Simulation summary

Crystal; Symmetry; Method; Remark; Result
Al4SiO8; C2/m; hybrid DFT (HSE06); -; volume per atom 9 Å^3/atom
tetragonal Ga4Sb2SnTe; I-42m; hybrid DFT (HSE06); -; formation energy from the elements -0.2 eV atom⁻¹
AgHg2BS4; Pmn21; r2SCANh; -; volume per atom 21 Å^3/atom
triclinic Nb6O29Sr14 (101) surface; P1; r2SCAN+rVV10; perhaps lowered by a distortion; surface energy σ 1.1 J/m^2